Relaxed structures from a DFT study of Pd at the Σ27 (115)[1-10] symmetric tilt grain boundary in fcc Cu

They can include metastable forms and reference structures, such as a clean host or a free molecule. Learned potentials proposed many of the starting structures, and made any amorphous part.

A periodic cell (Cu215Pd), relaxed in r2SCAN with the first 30 atoms held:
216
Lattice="7.5851 0 0 0 13.1378 0 0 0 24.9664" pbc="T T T"
Cu 0 7.559 0.283
Cu 2.528 7.559 0.283
Cu 5.057 7.559 0.283
Cu 1.264 2.945 0.716
Cu 3.793 2.945 0.716
Cu 6.321 2.945 0.716
Cu 1.264 5.498 1.005
Cu 3.793 5.498 1.005
Cu 6.321 5.498 1.005
Cu 0 10.713 0.956
Cu 2.528 10.713 0.956
Cu 5.057 10.713 0.956
Cu 1.264 12.79 1.396
Cu 3.793 12.79 1.396
Cu 6.321 12.79 1.396
Cu 1.264 6.221 23.57
Cu 3.793 6.221 23.57
Cu 6.321 6.221 23.57
Cu 0 4.144 24.01
Cu 2.528 4.144 24.01
Cu 5.057 4.144 24.01
Cu 1.264 12.067 23.961
Cu 3.793 12.067 23.961
Cu 6.321 12.067 23.961
Cu 1.264 9.514 24.25
Cu 3.793 9.514 24.25
Cu 6.321 9.514 24.25
Cu 0 0.99 24.683
Cu 2.528 0.99 24.683
Cu 5.057 0.99 24.683
Cu 1.261 8.724 2.02
Cu 3.79 8.724 2.02
Cu 6.319 8.723 2.02
Cu 0.004 1.591 2.288
Cu 2.532 1.591 2.288
Cu 5.061 1.591 2.288
Cu 2.526 4.088 2.632
Cu 5.055 4.088 2.633
Cu 7.583 4.088 2.633
Cu 2.522 6.68 2.994
Cu 5.051 6.68 2.994
Cu 7.579 6.68 2.996
Cu 1.263 10.977 3.092
Cu 3.792 10.977 3.093
Cu 6.32 10.977 3.093
Cu 1.267 0.135 3.819
Cu 3.796 0.134 3.818
Cu 6.324 0.134 3.819
Cu 2.522 9.131 4.144
Cu 5.052 9.131 4.144
Cu 7.579 9.131 4.145
Cu 1.262 2.546 4.236
Cu 3.791 2.546 4.236
Cu 6.319 2.546 4.236
Cu 1.257 4.98 4.598
Cu 3.785 4.979 4.599
Cu 6.314 4.98 4.598
Cu 1.252 7.335 5.226
Cu 3.78 7.334 5.223
Cu 6.308 7.335 5.226
Cu 2.526 11.637 5.171
Cu 5.055 11.637 5.172
Cu 7.583 11.637 5.172
Cu 2.525 0.916 5.813
Cu 5.054 0.916 5.813
Cu 7.582 0.915 5.813
Cu 2.519 3.301 6.242
Cu 5.047 3.301 6.242
Cu 7.576 3.3 6.241
Cu 1.255 9.841 6.195
Cu 3.783 9.84 6.191
Cu 6.312 9.841 6.195
Cu 2.513 5.682 6.667
Cu 5.041 5.682 6.667
Cu 7.57 5.681 6.667
Cu 1.258 12.399 7.249
Cu 3.787 12.401 7.247
Cu 2.513 8.09 7.305
Cu 5.039 8.09 7.305
Cu 7.568 8.088 7.305
Cu 6.315 12.398 7.25
Cu 1.253 1.626 7.874
Cu 3.781 1.628 7.873
Cu 6.31 1.625 7.875
Cu 2.522 10.559 8.239
Cu 5.038 10.559 8.239
Cu 7.573 10.558 8.243
Cu 1.246 4.055 8.252
Cu 3.775 4.059 8.251
Cu 6.304 4.055 8.252
Cu 1.242 6.459 8.668
Cu 3.77 6.465 8.669
Cu 6.298 6.459 8.668
Cu 1.248 8.75 9.377
Cu 3.775 8.761 9.384
Cu 6.302 8.751 9.377
Cu 2.519 13.08 9.46
Cu 5.045 13.08 9.459
Cu 7.576 13.079 9.463
Cu 2.513 2.514 9.847
Cu 5.038 2.515 9.846
Cu 7.568 2.509 9.851
Cu 2.504 5.016 10.206
Cu 5.031 5.016 10.206
Cu 7.56 5.013 10.206
Cu 1.281 11.02 10.33
Cu 6.277 11.021 10.329
Cu 3.778 11.036 10.374
Cu 1.243 6.968 11.097
Cu 3.774 6.967 11.094
Cu 6.305 6.969 11.097
Cu 1.265 1.111 11.481
Cu 3.778 1.077 11.47
Cu 6.29 1.112 11.48
Cu 2.507 9.062 11.509
Cu 5.039 9.062 11.508
Cu 7.566 9.078 11.504
Cu 1.241 3.646 11.768
Cu 3.769 3.635 11.763
Cu 6.296 3.646 11.769
Cu 2.54 12.122 12.191
Cu 5.015 12.121 12.19
Pd 7.57 12.104 12.179
Cu 2.515 5.597 12.759
Cu 5.038 5.598 12.759
Cu 7.569 5.596 12.759
Cu 3.77 10.178 13.236
Cu 1.255 10.135 13.27
Cu 6.285 10.137 13.268
Cu 2.506 2.457 13.447
Cu 5.032 2.456 13.446
Cu 7.562 2.453 13.449
Cu 1.253 7.632 13.512
Cu 6.309 7.633 13.51
Cu 3.781 7.652 13.498
Cu 1.262 0.383 13.897
Cu 3.772 0.364 13.868
Cu 6.282 0.382 13.896
Cu 1.249 4.45 14.523
Cu 3.776 4.449 14.523
Cu 6.304 4.449 14.522
Cu 2.503 11.563 14.777
Cu 5.031 11.563 14.777
Cu 7.558 11.558 14.791
Cu 2.519 9.048 15.152
Cu 5.038 9.048 15.152
Cu 7.571 9.044 15.156
Cu 2.522 6.475 15.511
Cu 5.046 6.475 15.51
Cu 7.576 6.472 15.512
Cu 1.244 2.189 15.581
Cu 3.771 2.181 15.571
Cu 6.298 2.188 15.58
Cu 1.237 13.025 16.308
Cu 3.765 13.025 16.298
Cu 6.292 13.025 16.308
Cu 2.517 4.015 16.661
Cu 5.04 4.015 16.661
Cu 7.571 4.016 16.661
Cu 1.248 10.613 16.73
Cu 3.776 10.615 16.728
Cu 6.303 10.613 16.731
Cu 1.258 8.175 17.114
Cu 3.785 8.176 17.114
Cu 6.312 8.175 17.114
Cu 2.51 1.524 17.653
Cu 5.035 1.524 17.653
Cu 7.565 1.525 17.655
Cu 1.26 5.814 17.733
Cu 3.787 5.816 17.735
Cu 6.314 5.814 17.733
Cu 2.511 12.248 18.302
Cu 5.037 12.248 18.302
Cu 7.566 12.248 18.303
Cu 1.254 3.293 18.727
Cu 3.782 3.293 18.728
Cu 6.31 3.293 18.726
Cu 2.52 9.863 18.734
Cu 5.048 9.863 18.735
Cu 7.577 9.862 18.735
Cu 0 7.475 19.165
Cu 2.528 7.475 19.167
Cu 5.057 7.476 19.167
Cu 1.25 0.768 19.734
Cu 3.778 0.768 19.735
Cu 6.306 0.768 19.733
Cu 2.527 5.058 19.808
Cu 5.055 5.058 19.808
Cu 7.584 5.058 19.806
Cu 1.255 11.547 20.366
Cu 3.783 11.547 20.368
Cu 6.311 11.546 20.366
Cu 1.263 9.111 20.736
Cu 3.791 9.111 20.736
Cu 6.32 9.11 20.736
Cu 2.522 2.574 20.794
Cu 5.05 2.573 20.794
Cu 7.578 2.574 20.793
Cu 1.271 6.698 21.155
Cu 3.8 6.698 21.156
Cu 6.328 6.698 21.155
Cu 1.263 4.402 21.88
Cu 3.792 4.402 21.881
Cu 6.32 4.402 21.88
Cu 2.521 0.107 21.964
Cu 5.049 0.107 21.964
Cu 7.578 0.107 21.964
Cu 2.525 10.656 22.333
Cu 5.054 10.656 22.333
Cu 7.582 10.657 22.333
Cu 0.005 8.16 22.68
Cu 2.533 8.16 22.681
Cu 5.062 8.16 22.681
Cu 1.261 2.147 22.931
Cu 3.79 2.147 22.932
Cu 6.318 2.147 22.931

A periodic cell (Cu215Pd), relaxed in r2SCAN with the first 30 atoms held:
216
Lattice="7.5851 0 0 0 13.1378 0 0 0 24.9664" pbc="T T T"
Cu 0 7.559 0.283
Cu 2.528 7.559 0.283
Cu 5.057 7.559 0.283
Cu 1.264 2.945 0.716
Cu 3.793 2.945 0.716
Cu 6.321 2.945 0.716
Cu 1.264 5.498 1.005
Cu 3.793 5.498 1.005
Cu 6.321 5.498 1.005
Cu 0 10.713 0.956
Cu 2.528 10.713 0.956
Cu 5.057 10.713 0.956
Cu 1.264 12.79 1.396
Cu 3.793 12.79 1.396
Cu 6.321 12.79 1.396
Cu 1.264 6.221 23.57
Cu 3.793 6.221 23.57
Cu 6.321 6.221 23.57
Cu 0 4.144 24.01
Cu 2.528 4.144 24.01
Cu 5.057 4.144 24.01
Cu 1.264 12.067 23.961
Cu 3.793 12.067 23.961
Cu 6.321 12.067 23.961
Cu 1.264 9.514 24.25
Cu 3.793 9.514 24.25
Cu 6.321 9.514 24.25
Cu 0 0.99 24.683
Cu 2.528 0.99 24.683
Cu 5.057 0.99 24.683
Cu 1.262 8.723 2.025
Cu 3.79 8.723 2.025
Cu 6.319 8.723 2.025
Cu 0.004 1.592 2.287
Cu 2.532 1.592 2.287
Cu 5.06 1.592 2.287
Cu 2.527 4.089 2.632
Cu 5.055 4.089 2.632
Cu 7.583 4.09 2.632
Cu 2.522 6.681 2.996
Cu 5.051 6.68 2.996
Cu 7.579 6.68 2.996
Cu 1.264 10.976 3.089
Cu 3.792 10.976 3.089
Cu 6.321 10.976 3.089
Cu 1.267 0.135 3.816
Cu 3.796 0.134 3.815
Cu 6.324 0.135 3.816
Cu 1.262 2.547 4.233
Cu 3.791 2.546 4.235
Cu 6.32 2.548 4.233
Cu 2.522 9.138 4.154
Cu 5.052 9.137 4.154
Cu 7.58 9.139 4.155
Cu 1.258 4.981 4.599
Cu 3.785 4.981 4.598
Cu 6.314 4.981 4.599
Cu 1.252 7.337 5.225
Cu 3.781 7.337 5.223
Cu 6.31 7.337 5.225
Cu 2.526 11.635 5.163
Cu 5.056 11.635 5.163
Cu 7.583 11.634 5.163
Cu 2.524 0.918 5.807
Cu 5.055 0.918 5.807
Cu 7.582 0.917 5.807
Cu 2.519 3.303 6.239
Cu 5.048 3.304 6.239
Cu 7.576 3.302 6.239
Cu 1.255 9.851 6.213
Cu 3.784 9.852 6.206
Cu 6.313 9.851 6.213
Cu 2.515 5.683 6.667
Cu 5.04 5.683 6.667
Cu 7.57 5.681 6.667
Cu 1.256 12.398 7.235
Cu 3.786 12.405 7.228
Cu 6.317 12.398 7.236
Cu 2.516 8.09 7.3
Cu 5.037 8.09 7.301
Cu 7.569 8.089 7.306
Cu 1.253 1.628 7.867
Cu 3.781 1.629 7.866
Cu 6.31 1.628 7.867
Cu 1.248 4.052 8.253
Cu 3.776 4.054 8.251
Cu 6.304 4.052 8.253
Cu 2.523 10.585 8.258
Cu 5.038 10.585 8.257
Cu 7.573 10.573 8.266
Cu 1.243 6.458 8.666
Cu 3.771 6.463 8.673
Cu 6.299 6.458 8.667
Cu 1.274 8.764 9.353
Cu 3.774 8.769 9.379
Cu 6.275 8.764 9.353
Cu 2.52 13.079 9.436
Cu 5.042 13.08 9.434
Cu 7.574 13.081 9.435
Cu 2.512 2.496 9.853
Cu 5.039 2.496 9.853
Cu 7.568 2.497 9.854
Cu 2.508 4.997 10.205
Cu 5.029 4.997 10.205
Cu 7.561 5.002 10.205
Cu 1.263 11.083 10.362
Cu 3.777 11.055 10.388
Cu 6.291 11.083 10.361
Cu 1.273 6.938 11.083
Cu 6.276 6.938 11.085
Cu 3.775 6.964 11.094
Cu 1.247 1.042 11.466
Cu 3.777 1.045 11.465
Cu 6.308 1.042 11.466
Cu 2.537 9.077 11.517
Cu 5.007 9.076 11.518
Pd 7.565 9.082 11.529
Cu 1.239 3.625 11.769
Cu 3.769 3.619 11.768
Cu 6.298 3.626 11.769
Cu 2.512 12.111 12.208
Cu 5.04 12.111 12.208
Cu 7.568 12.087 12.206
Cu 2.516 5.587 12.759
Cu 5.035 5.587 12.759
Cu 7.569 5.6 12.752
Cu 1.277 10.199 13.305
Cu 3.77 10.188 13.264
Cu 6.262 10.198 13.303
Cu 2.504 2.412 13.43
Cu 5.034 2.413 13.43
Cu 7.562 2.412 13.428
Cu 1.261 7.63 13.517
Cu 3.78 7.645 13.502
Cu 6.298 7.629 13.52
Cu 1.242 0.335 13.87
Cu 3.773 0.34 13.874
Cu 6.303 0.335 13.87
Cu 1.246 4.423 14.501
Cu 3.776 4.419 14.507
Cu 6.306 4.424 14.501
Cu 2.513 11.567 14.818
Cu 5.023 11.567 14.817
Cu 7.56 11.56 14.807
Cu 2.518 9.041 15.161
Cu 5.036 9.041 15.161
Cu 7.569 9.038 15.15
Cu 2.519 6.456 15.5
Cu 5.046 6.455 15.502
Cu 7.576 6.455 15.503
Cu 1.243 2.169 15.561
Cu 3.772 2.169 15.564
Cu 6.3 2.169 15.562
Cu 1.237 13.024 16.314
Cu 3.767 13.029 16.322
Cu 6.296 13.024 16.314
Cu 2.514 4.003 16.647
Cu 5.044 4.003 16.647
Cu 7.571 4.003 16.647
Cu 1.245 10.603 16.739
Cu 3.775 10.606 16.749
Cu 6.305 10.602 16.739
Cu 1.254 8.162 17.11
Cu 3.783 8.163 17.116
Cu 6.313 8.162 17.11
Cu 2.507 1.528 17.653
Cu 5.04 1.528 17.653
Cu 7.566 1.527 17.651
Cu 1.259 5.802 17.73
Cu 3.787 5.802 17.728
Cu 6.316 5.801 17.73
Cu 2.509 12.244 18.308
Cu 5.041 12.244 18.308
Cu 7.568 12.244 18.308
Cu 1.254 3.296 18.723
Cu 3.782 3.295 18.723
Cu 6.311 3.296 18.723
Cu 2.517 9.856 18.741
Cu 5.049 9.856 18.741
Cu 7.575 9.857 18.741
Cu 2.526 7.467 19.164
Cu 5.056 7.467 19.164
Cu 7.584 7.468 19.163
Cu 1.25 0.768 19.733
Cu 3.778 0.767 19.731
Cu 6.307 0.768 19.733
Cu 2.528 5.056 19.809
Cu 5.055 5.056 19.809
Cu 7.584 5.057 19.811
Cu 1.255 11.545 20.371
Cu 3.783 11.545 20.37
Cu 6.312 11.545 20.371
Cu 1.262 9.107 20.739
Cu 3.791 9.107 20.738
Cu 6.319 9.107 20.739
Cu 2.522 2.573 20.791
Cu 5.05 2.573 20.791
Cu 7.579 2.574 20.791
Cu 1.271 6.696 21.156
Cu 3.799 6.696 21.155
Cu 6.327 6.696 21.156
Cu 1.264 4.401 21.882
Cu 3.792 4.401 21.882
Cu 6.32 4.401 21.882
Cu 2.521 0.107 21.964
Cu 5.049 0.107 21.964
Cu 7.578 0.107 21.964
Cu 2.526 10.655 22.335
Cu 5.054 10.655 22.335
Cu 7.582 10.655 22.335
Cu 0.004 8.158 22.682
Cu 2.533 8.158 22.682
Cu 5.061 8.158 22.682
Cu 1.262 2.146 22.93
Cu 3.79 2.146 22.93
Cu 6.319 2.146 22.93

A periodic cell (Cu215Pd), relaxed in r2SCAN with the first 30 atoms held:
216
Lattice="7.5851 0 0 0 13.1378 0 0 0 24.9664" pbc="T T T"
Cu 0 7.559 0.283
Cu 2.528 7.559 0.283
Cu 5.057 7.559 0.283
Cu 1.264 2.945 0.716
Cu 3.793 2.945 0.716
Cu 6.321 2.945 0.716
Cu 1.264 5.498 1.005
Cu 3.793 5.498 1.005
Cu 6.321 5.498 1.005
Cu 0 10.713 0.956
Cu 2.528 10.713 0.956
Cu 5.057 10.713 0.956
Cu 1.264 12.79 1.396
Cu 3.793 12.79 1.396
Cu 6.321 12.79 1.396
Cu 1.264 6.221 23.57
Cu 3.793 6.221 23.57
Cu 6.321 6.221 23.57
Cu 0 4.144 24.01
Cu 2.528 4.144 24.01
Cu 5.057 4.144 24.01
Cu 1.264 12.067 23.961
Cu 3.793 12.067 23.961
Cu 6.321 12.067 23.961
Cu 1.264 9.514 24.25
Cu 3.793 9.514 24.25
Cu 6.321 9.514 24.25
Cu 0 0.99 24.683
Cu 2.528 0.99 24.683
Cu 5.057 0.99 24.683
Cu 1.262 8.724 2.028
Cu 3.79 8.724 2.028
Cu 6.319 8.723 2.027
Cu 0.003 1.594 2.286
Cu 2.531 1.592 2.285
Cu 5.059 1.592 2.285
Cu 2.525 4.092 2.632
Cu 5.056 4.092 2.632
Cu 7.583 4.093 2.633
Cu 2.522 6.684 2.997
Cu 5.052 6.684 2.998
Cu 7.58 6.685 2.998
Cu 1.263 10.979 3.088
Cu 3.791 10.978 3.09
Cu 6.319 10.979 3.088
Cu 1.265 0.139 3.815
Cu 3.793 0.137 3.815
Cu 6.321 0.139 3.816
Cu 1.262 2.551 4.231
Cu 3.79 2.55 4.228
Cu 6.318 2.551 4.231
Cu 2.521 9.145 4.16
Cu 5.052 9.144 4.16
Cu 7.579 9.144 4.159
Cu 1.256 4.988 4.601
Cu 3.786 4.987 4.593
Cu 6.316 4.988 4.601
Cu 1.25 7.345 5.232
Cu 3.78 7.345 5.223
Cu 6.31 7.344 5.232
Cu 2.523 11.641 5.163
Cu 5.053 11.641 5.162
Cu 7.581 11.639 5.161
Cu 2.525 0.923 5.808
Cu 5.05 0.923 5.808
Cu 7.58 0.921 5.807
Cu 2.523 3.307 6.232
Cu 5.043 3.307 6.232
Cu 7.576 3.307 6.232
Cu 1.252 9.863 6.22
Cu 3.782 9.868 6.216
Cu 6.311 9.863 6.22
Cu 2.518 5.691 6.66
Cu 5.037 5.691 6.66
Cu 7.57 5.691 6.679
Cu 1.256 12.401 7.231
Cu 3.784 12.408 7.236
Cu 6.312 12.401 7.231
Cu 2.515 8.108 7.305
Cu 5.035 8.108 7.304
Cu 7.568 8.102 7.314
Cu 1.256 1.623 7.869
Cu 3.78 1.634 7.878
Cu 6.305 1.623 7.869
Cu 1.268 4.048 8.227
Cu 6.284 4.048 8.225
Cu 3.776 4.061 8.253
Cu 2.515 10.593 8.276
Cu 5.042 10.592 8.277
Cu 7.571 10.592 8.278
Cu 1.274 6.486 8.656
Cu 3.77 6.471 8.671
Cu 6.265 6.485 8.657
Cu 1.245 8.78 9.381
Cu 3.773 8.776 9.381
Cu 6.301 8.78 9.382
Cu 2.515 13.075 9.447
Cu 5.045 13.075 9.447
Cu 7.573 13.059 9.443
Cu 7.569 2.447 9.853
Cu 2.509 2.507 9.865
Cu 5.043 2.507 9.865
Cu 2.533 5.009 10.227
Cu 5.001 5.008 10.228
Pd 7.559 4.997 10.229
Cu 1.249 11.052 10.403
Cu 3.777 11.057 10.399
Cu 6.304 11.053 10.403
Cu 1.268 7.01 11.109
Cu 3.774 6.985 11.097
Cu 6.281 7.011 11.11
Cu 1.252 1.036 11.476
Cu 3.778 1.046 11.473
Cu 6.303 1.036 11.477
Cu 2.512 9.089 11.509
Cu 5.033 9.09 11.508
Cu 7.565 9.086 11.508
Cu 1.265 3.593 11.829
Cu 3.769 3.618 11.802
Cu 6.273 3.592 11.83
Cu 2.514 12.11 12.214
Cu 5.04 12.111 12.214
Cu 7.569 12.111 12.215
Cu 2.512 5.605 12.764
Cu 5.042 5.605 12.764
Cu 7.57 5.621 12.796
Cu 1.242 10.181 13.245
Cu 3.77 10.182 13.248
Cu 6.299 10.181 13.245
Cu 2.513 2.382 13.458
Cu 5.027 2.382 13.459
Cu 7.563 2.384 13.457
Cu 1.256 7.661 13.506
Cu 3.781 7.655 13.497
Cu 6.306 7.661 13.506
Cu 1.246 0.321 13.886
Cu 3.774 0.317 13.888
Cu 6.302 0.321 13.886
Cu 1.251 4.402 14.502
Cu 3.777 4.407 14.499
Cu 6.303 4.403 14.503
Cu 2.502 11.54 14.804
Cu 5.034 11.539 14.804
Cu 7.561 11.541 14.803
Cu 5.041 9.043 15.15
Cu 7.571 9.045 15.149
Cu 2.516 9.043 15.15
Cu 7.576 6.45 15.483
Cu 2.519 6.45 15.487
Cu 5.048 6.451 15.487
Cu 1.244 2.156 15.582
Cu 3.772 2.155 15.585
Cu 6.3 2.155 15.581
Cu 1.237 13.007 16.318
Cu 3.766 13.006 16.319
Cu 6.294 13.007 16.318
Cu 2.516 3.998 16.647
Cu 5.043 3.998 16.647
Cu 7.572 3.997 16.646
Cu 1.247 10.594 16.744
Cu 3.776 10.595 16.744
Cu 6.304 10.594 16.744
Cu 1.256 8.155 17.103
Cu 3.785 8.155 17.103
Cu 6.314 8.155 17.103
Cu 2.509 1.511 17.662
Cu 5.038 1.511 17.662
Cu 7.566 1.512 17.661
Cu 1.259 5.798 17.723
Cu 3.788 5.798 17.722
Cu 6.316 5.798 17.723
Cu 2.51 12.235 18.313
Cu 5.039 12.235 18.313
Cu 7.567 12.235 18.313
Cu 1.255 3.289 18.719
Cu 3.783 3.288 18.72
Cu 6.31 3.289 18.719
Cu 2.519 9.847 18.74
Cu 5.048 9.847 18.741
Cu 7.576 9.848 18.741
Cu 2.528 7.461 19.159
Cu 5.056 7.461 19.159
Cu 7.584 7.462 19.16
Cu 1.25 0.76 19.74
Cu 3.779 0.76 19.739
Cu 6.307 0.76 19.74
Cu 2.527 5.051 19.805
Cu 5.056 5.051 19.805
Cu 7.584 5.051 19.805
Cu 1.255 11.538 20.373
Cu 3.783 11.538 20.372
Cu 6.312 11.538 20.373
Cu 1.263 9.102 20.739
Cu 3.791 9.102 20.739
Cu 6.319 9.102 20.739
Cu 2.522 2.571 20.79
Cu 5.051 2.571 20.79
Cu 7.579 2.573 20.788
Cu 1.271 6.692 21.153
Cu 3.8 6.692 21.154
Cu 6.328 6.692 21.154
Cu 1.264 4.399 21.881
Cu 3.792 4.399 21.881
Cu 6.32 4.399 21.881
Cu 2.522 0.103 21.966
Cu 5.05 0.104 21.966
Cu 7.578 0.104 21.966
Cu 2.526 10.652 22.337
Cu 5.054 10.652 22.337
Cu 7.582 10.652 22.336
Cu 0.004 8.156 22.681
Cu 2.533 8.156 22.682
Cu 5.061 8.156 22.682
Cu 1.262 2.145 22.929
Cu 3.791 2.145 22.929
Cu 6.319 2.145 22.929

A slab (Cu215Pd), relaxed in r2SCAN with the first 30 atoms held:
216
Lattice="7.5851 0 0 0 13.1378 0 0 0 37.52" pbc="T T F"
Cu 1.266 6.223 17.369
Cu 3.794 6.223 17.369
Cu 6.323 6.223 17.369
Cu 1.266 12.188 17.697
Cu 3.794 12.188 17.697
Cu 6.323 12.188 17.697
Cu 0.002 4.132 17.846
Cu 2.53 4.132 17.846
Cu 5.058 4.132 17.846
Cu 1.266 9.626 17.923
Cu 3.794 9.626 17.923
Cu 6.323 9.626 17.923
Cu 0.002 1.092 18.563
Cu 2.53 1.092 18.563
Cu 5.058 1.092 18.563
Cu 0.002 7.661 18.952
Cu 2.53 7.661 18.952
Cu 5.058 7.661 18.952
Cu 1.266 3.057 19.593
Cu 3.794 3.057 19.593
Cu 6.323 3.057 19.593
Cu 0.002 10.701 19.669
Cu 2.53 10.701 19.669
Cu 5.058 10.701 19.669
Cu 1.266 5.619 19.819
Cu 3.794 5.619 19.819
Cu 6.323 5.619 19.819
Cu 1.266 12.792 20.146
Cu 3.794 12.792 20.146
Cu 6.323 12.792 20.146
Cu 2.512 5.336 6.495
Cu 5.04 5.335 6.495
Cu 7.569 5.335 6.496
Cu 1.251 9.744 7.047
Cu 3.779 9.744 7.046
Cu 6.308 9.744 7.047
Cu 2.514 2.806 7.161
Cu 5.042 2.807 7.161
Cu 7.571 2.806 7.161
Cu 1.255 0.558 7.466
Cu 3.783 0.558 7.466
Cu 6.311 0.558 7.466
Cu 1.249 7.219 7.538
Cu 3.778 7.219 7.538
Cu 6.306 7.219 7.538
Cu 2.514 11.551 8.202
Cu 5.043 11.551 8.202
Cu 7.571 11.551 8.202
Cu 1.248 4.643 8.419
Cu 3.777 4.643 8.419
Cu 6.305 4.643 8.419
Cu 2.516 8.922 8.934
Cu 5.044 8.922 8.934
Cu 7.573 8.922 8.934
Cu 1.248 2.261 9.215
Cu 3.776 2.261 9.215
Cu 6.305 2.261 9.215
Cu 2.515 6.474 9.625
Cu 5.043 6.474 9.625
Cu 7.572 6.474 9.625
Cu 1.25 13.013 9.818
Cu 3.779 13.013 9.818
Cu 6.307 13.013 9.818
Cu 1.256 10.633 10.334
Cu 3.784 10.633 10.334
Cu 6.312 10.633 10.334
Cu 2.515 4 10.491
Cu 5.043 4 10.491
Cu 7.572 4 10.491
Cu 1.255 8.224 10.974
Cu 3.784 8.224 10.974
Cu 6.312 8.224 10.974
Cu 2.517 1.517 11.254
Cu 5.045 1.517 11.254
Cu 7.574 1.517 11.254
Cu 1.257 5.774 11.681
Cu 3.786 5.774 11.681
Cu 6.314 5.774 11.681
Cu 2.521 12.274 11.887
Cu 5.049 12.274 11.888
Cu 7.578 12.274 11.888
Cu 2.526 9.914 12.443
Cu 5.054 9.914 12.443
Cu 7.583 9.914 12.443
Cu 1.258 3.222 12.522
Cu 3.787 3.222 12.522
Cu 6.315 3.222 12.522
Cu 2.527 7.495 12.996
Cu 5.055 7.495 12.996
Cu 7.583 7.495 12.996
Cu 1.257 0.788 13.368
Cu 3.785 0.788 13.368
Cu 6.314 0.788 13.368
Cu 0 4.985 13.671
Cu 2.528 4.985 13.67
Cu 5.056 4.985 13.67
Cu 1.263 11.582 14.011
Cu 3.791 11.582 14.011
Cu 6.319 11.582 14.011
Cu 1.267 9.148 14.482
Cu 3.795 9.148 14.482
Cu 6.323 9.148 14.482
Cu 2.526 2.526 14.599
Cu 5.054 2.526 14.6
Cu 7.583 2.526 14.6
Cu 1.268 6.678 14.953
Cu 3.797 6.678 14.953
Cu 6.325 6.678 14.953
Cu 2.524 0.13 15.626
Cu 5.052 0.129 15.626
Cu 7.581 0.129 15.626
Cu 1.265 4.363 15.724
Cu 3.793 4.364 15.723
Cu 6.321 4.363 15.724
Cu 0.001 10.745 16.029
Cu 2.529 10.745 16.03
Cu 5.058 10.745 16.03
Cu 0.006 8.187 16.425
Cu 2.534 8.187 16.424
Cu 5.063 8.187 16.425
Cu 1.263 2.1 16.737
Cu 3.791 2.1 16.736
Cu 6.319 2.1 16.737
Cu 1.263 8.668 20.779
Cu 3.791 8.668 20.779
Cu 6.319 8.668 20.778
Cu 0.006 1.619 21.091
Cu 2.534 1.618 21.092
Cu 5.062 1.618 21.091
Cu 0.001 4.177 21.487
Cu 2.529 4.176 21.487
Cu 5.058 4.176 21.487
Cu 1.264 10.932 21.791
Cu 3.792 10.931 21.791
Cu 6.321 10.932 21.79
Cu 2.524 6.698 21.89
Cu 5.053 6.698 21.89
Cu 7.581 6.698 21.89
Cu 1.268 0.109 22.562
Cu 3.796 0.108 22.561
Cu 6.324 0.109 22.562
Cu 2.525 9.094 22.916
Cu 5.055 9.095 22.916
Cu 7.583 9.094 22.916
Cu 1.266 2.579 23.035
Cu 3.795 2.58 23.036
Cu 6.323 2.579 23.034
Cu 1.262 5.014 23.506
Cu 3.792 5.013 23.504
Cu 6.32 5.013 23.506
Cu 2.527 11.553 23.842
Cu 5.056 11.553 23.842
Cu 7.584 11.551 23.843
Cu 1.256 7.356 24.149
Cu 3.785 7.357 24.145
Cu 6.314 7.356 24.149
Cu 2.526 0.926 24.518
Cu 5.054 0.927 24.518
Cu 7.583 0.926 24.518
Cu 1.258 9.789 24.993
Cu 3.786 9.79 24.992
Cu 6.314 9.789 24.994
Cu 2.525 3.344 25.076
Cu 5.055 3.344 25.076
Cu 7.582 3.345 25.073
Cu 2.521 5.704 25.628
Cu 5.048 5.704 25.628
Cu 7.577 5.705 25.635
Cu 1.257 12.341 25.83
Cu 3.785 12.342 25.83
Cu 6.313 12.341 25.83
Cu 2.518 8.085 26.261
Cu 5.044 8.085 26.26
Cu 7.573 8.085 26.265
Cu 1.254 1.652 26.541
Cu 3.784 1.652 26.543
Cu 6.313 1.652 26.541
Cu 2.515 10.569 27.024
Cu 5.043 10.57 27.024
Cu 7.571 10.569 27.024
Cu 1.261 4.059 27.181
Cu 3.785 4.059 27.186
Cu 6.309 4.058 27.181
Cu 3.778 6.438 27.703
Cu 1.267 6.454 27.698
Cu 6.289 6.452 27.698
Cu 2.515 13.04 27.886
Cu 5.043 13.04 27.886
Cu 7.572 13.037 27.883
Cu 1.248 8.835 28.301
Cu 3.776 8.83 28.299
Cu 6.305 8.834 28.301
Cu 2.515 2.345 28.585
Cu 5.047 2.344 28.585
Cu 7.573 2.332 28.593
Cu 1.249 11.212 29.1
Cu 3.778 11.217 29.097
Cu 6.306 11.212 29.099
Cu 2.544 4.96 29.334
Cu 5.01 4.961 29.334
Pd 7.57 4.96 29.394
Cu 1.252 0.611 29.976
Cu 3.779 0.636 29.986
Cu 6.306 0.612 29.975
Cu 3.784 7.131 30.051
Cu 1.268 7.155 30.07
Cu 6.299 7.156 30.069
Cu 2.517 9.38 30.356
Cu 5.04 9.38 30.357
Cu 7.572 9.38 30.36
Cu 1.28 3.075 30.523
Cu 3.779 3.132 30.49
Cu 6.278 3.074 30.524
Cu 2.515 11.884 31.033
Cu 5.039 11.885 31.033
Cu 7.569 11.881 31.036
